Calculated properties

crystal, symmetry, case, method, remark, surface energy [J m-2]
ordered In0.2Ga0.8As0.2Sb0.8, Imm2, "(100) surface, slab thickness = 4.3 Å", DFT-PBEsol, -, 0.5
B1 NaH, -, "(001) surface, slab thickness = 14.3 Å", r²SCAN+D3(BJ), doubtful: it includes the strain energy of another functional's geometry, 0.4
NbRh3, Pm-3m, "(111) surface, 8.9 Å film", DFT-HSE06, doubtful: it includes the strain energy of another functional's geometry, 2.6
PdCo2Sc3, P4/mmm, "(110) surface, slab thickness = 4.4 Å", BEEF-vdW, doubtful: it includes the strain energy of another functional's geometry, 1.5
ZrScGe4, Amm2, "(010) surface, slab thickness = 5.7 Å", DFT-PBEsol, -, 1.8
Fe8Pt, I4/mmm, "(100) surface, 8.6 Å film", DFT-r2SCAN, doubtful: it includes the strain energy of another functional's geometry, 2.4
ordered In0.6Al0.4P0.2Sb0.8, Cm, "(010) surface, slab thickness = 4.4 Å", DFT-r2SCAN, -, 0.4
Ga2AgRhLa, P4/nmm, "(100) surface, slab thickness = 4.3 Å", DFT-HSE06, doubtful: it includes the strain energy of another functional's geometry, 1.1
NiCo3, Pmmn, "(100) surface, slab thickness = 11.9 Å", TM, doubtful: it includes the strain energy of another functional's geometry, 2.8
PtAg3, Pm-3m, "(311) surface, 6.0 Å film", HSE03, doubtful: it includes the strain energy of another functional's geometry, 1.1
Ti6CN2, P42/mnm, "(001) surface, 13.7 Å film", DFT-HSE06, doubtful: it includes the strain energy of another functional's geometry, 2.9
Rh2CaSi2, I4/mmm, "(100) surface, slab thickness = 6.1 Å", r²SCAN+SOC, doubtful: it includes the strain energy of another functional's geometry, 1.8